Calculated properties

1. IrCoCuAl (space group F-43m): DFT-r2SCAN V/N 12.6 Å³/atom